With r2SCAN+rVV10, we obtain for the reaction Al(HCOO)* + 2 F* → Al vacancy + AlF2(HCOO)(g) at a top Al atom (originally bonded to 5 F) on α-AlF3(11-20) (1.39 nm² cell) (remark: not checked against measurements) an energy change on desorption of the etch product of 4.83 eV.